DFT results

Calculations on Ni(CO)4 adsorbed on Al/Ni-terminated NiAl(110) precovered with 4.3 C2H5 per nm² (0.94 nm² cell) with rev-vdW-DF2 (remark: this method missed its lab check on clean surfaces; it binds differently on the clean surface) yield a change in adsorption energy from the clean surface (positive if weaker) of 0.27 eV.